HSE06 hybrid DFT predicts that the rhombohedral BaCu4P2(10-11) surface (space group R-3m) (3.4 Å film) has a work function of 2.88 eV.